First-principles data

According to r²SCAN+U+rVV10, CoHfF6 [C2/m] has a conduction-band mass along the layers of 16 m₀, a conduction-band density-of-states effective mass of 23 m₀, a conduction band effective density of states Nc at 300 K of 2.8e+21 per cm³, a CB1–CB2 separation within the CBM spin channel of 0.87 eV, an effective mass of holes of 37 m₀ and an in-plane mh* of 25 m₀.
According to r²SCAN+rVV10, calcium lead bromide (CaPbBr4) [No. 10] has a conduction-band mass along the layers of 0.53 m₀, a conduction-band density-of-states effective mass of 1.7 m₀, a conduction band effective density of states Nc at 300 K of 5.4e+19 per cm³, an energy separation to the next conduction band of 0.78 eV, an effective mass of holes of 1.3 m₀ and an in-plane mh* of 1.0 m₀.
At the r²SCAN+rVV10 level, ZrTeS4 [No. 12] shows a conduction-band mass along the layers of 0.34 m₀, a conduction-band density-of-states effective mass of 0.75 m₀, a conduction band effective density of states Nc at 300 K of 1.6e+19 per cm³, an energy separation to the next conduction band of 0.12 eV, an effective mass of holes of 0.31 m₀ and an in-plane mh* of 0.24 m₀.
According to r²SCAN+rVV10, barium ditelluride [No. 12] has a conduction-band mass along the layers of 0.41 m₀, a conduction-band density-of-states effective mass of 0.56 m₀, a conduction band effective density of states Nc at 300 K of 1.1e+19 per cm³, an energy separation to the next conduction band of 0.70 eV, an effective mass of holes of 0.33 m₀ and an in-plane mh* of 0.29 m₀.
At the r²SCAN+U+rVV10 level, sodium titanium iodide (NaTiI4) [No. 10] shows a conduction-band mass along the layers of 8.5 m₀, a conduction-band density-of-states effective mass of 8.0 m₀, a conduction band effective density of states Nc at 300 K of 5.7e+20 per cm³, a CB1–CB2 separation within the CBM spin channel of 0.00 eV, a spin splitting between the conduction band edges of 0.64 eV and an effective mass of holes of 2.8 m₀.
According to r²SCAN, TbO2H2Cl [No. 11] has a conduction-band mass along the layers of 1.2 m₀, a conduction-band density-of-states effective mass of 1.1 m₀, a conduction band effective density of states Nc at 300 K of 2.8e+19 per cm³, an energy separation to the next conduction band of 0.77 eV, an effective mass of holes of 1.7 m₀ and an in-plane mh* of 1.3 m₀.
According to r²SCAN+U+rVV10, manganese platinum chloride (MnPtCl6) [No. 5] has a conduction-band mass along the layers of 3.8 m₀, a conduction-band density-of-states effective mass of 3.2 m₀, a conduction band effective density of states Nc at 300 K of 1.4e+20 per cm³, a CB1–CB2 separation within the CBM spin channel of 0.16 eV, a spin splitting between the conduction band edges of 0.02 eV and an effective mass of holes of 3.0 m₀.
According to r²SCAN+rVV10, C2H10Cl4CuN2 [No. 14] has a conduction-band mass along the layers of 2.0 m₀, a conduction-band density-of-states effective mass of 9.3 m₀, a conduction band effective density of states Nc at 300 K of 7.1e+20 per cm³, a CB1–CB2 separation within the CBM spin channel of 0.00 eV, an effective mass of holes of 1.6 m₀ and an in-plane mh* of 1.1 m₀.
At the r²SCAN+rVV10 level, Sn3S2Br2 [No. 12] shows a conduction-band mass along the layers of 0.27 m₀, a conduction-band density-of-states effective mass of 0.27 m₀, a conduction band effective density of states Nc at 300 K of 3.5e+18 per cm³, an energy separation to the next conduction band of 1.14 eV, an effective mass of holes of 0.41 m₀ and an in-plane mh* of 0.32 m₀.
According to r²SCAN+rVV10, HfTeS4 [C2/m] has a conduction-band mass along the layers of 0.28 m₀, a conduction-band density-of-states effective mass of 0.86 m₀, a conduction band effective density of states Nc at 300 K of 2e+19 per cm³, an energy separation to the next conduction band of 0.22 eV, an effective mass of holes of 0.32 m₀ and an in-plane mh* of 0.24 m₀.
At the r²SCAN+rVV10 level, BaO2F3 [No. 2] shows a conduction-band mass along the layers of 37 m₀, a conduction-band density-of-states effective mass of 24 m₀, a conduction band effective density of states Nc at 300 K of 3e+21 per cm³, a CB1–CB2 separation within the CBM spin channel of 0.01 eV, an effective mass of holes of 8.7 m₀ and an in-plane mh* of 5.8 m₀.
At the r²SCAN+rVV10 level, gadolinium scandium bromide (GdScBr6) [No. 5] shows a conduction-band mass along the layers of 47 m₀, a conduction-band density-of-states effective mass of 20 m₀, a conduction band effective density of states Nc at 300 K of 2.3e+21 per cm³, a CB1–CB2 separation within the CBM spin channel of 0.00 eV, a spin splitting between the conduction band edges of 0.05 eV and an effective mass of holes of 1.6 m₀.